First-principles data

r2SCAN molecular dynamics gives the recoil ejection of HF from the surface of reconstructed amorphous SiO2 surface with free OH, with 5.5 HF/nm² added (single-trajectory MD, 1.144 eV outward-normal recoil of the intact HF, which has no covalent bonds to the surface and its F 2.78 Å below the highest atom, 1.45 nm² cell, 0 K) (remark: may be off, as the trajectory didn't conserve energy well; a learned potential made the glass) a F_restoring on HF at t = 16.3 fs of 0.25 eV/Å, a F_restoring on HF at t = 32.8 fs of 0.18 eV/Å, a F_restoring on HF at t = 49.3 fs of 0.26 eV/Å, a F_restoring on HF at t = 68.8 fs of 0.20 eV/Å, a F_restoring on HF at t = 88.3 fs of 0.20 eV/Å and a F_restoring on HF at t = 109.3 fs of 0.27 eV/Å.